First-principles data

## rhombohedral La2GaAlO6 (R-3, #148)
evGW0 results
theoretical band gap: 7.31 eV

## tetragonal TaPt (P4/nmm, #129)
r²SCAN results
bulk modulus: 249 GPa

## rhombohedral SnTe(10-11) surface
r2SCAN+rVV10 results
surface energy: 0.42 J/m²

## rhombohedral AgTaO3 (R-3c, #167)
GGA-PBEsol results
density: 9.36 g/cm³
energy above competing phases: 25 meV/atom
experiment: AgTaO3 (perovskite type): density = 9.244 g/cm³ (X-ray cell volume)

## tetragonal CaPdAs(112) surface (I41md, #109)
RPBE results
adsorption energy of CO by RPBE: -0.97 eV

## tetragonal BiAl2S4 (P4/nnc, #126)
HSE results
theoretical band gap: 3.38 eV

## W4Sb(N2)(N3)23 (P1)
HSE06+D3 results
energy of formation: 0.69 eV per atom

## tetragonal K3TlNbO3F3 (I4mm, #107)
r2SCAN+rVV10 results
shear modulus: 23 GPa
Young's modulus: 61 GPa